DFT results

compound  symmetry  system  measured  theory  calculated band gap [eV]
MgZrTa  Cmme  -  -  HSE06  0.00
Ba2Zn2PSbF2  P4mm  -  -  r²SCANh  0.64
Hf2SnSe6  P-3m1  under biaxial strain of +1.5% in the (0001) plane  -  HSE06+D3  1.28
TaNiSi  C2/m  -  -  HSE06  0.00
ZnSe (zinc(II) selenide)  P3m1  fixed ZnS cell  unstrained ZnSe (cubic, F-43m): band gap = 2.67 eV (300 K)  DD-RSH-CAM  3.81
Sn2InN  R-3m  -  -  HSE06  0.00
Ti2MnRu  Fm-3m  -  -  revTPSS  0.00
Sn2PtSe6  P-31m  -  -  r²SCAN+rVV10  1.07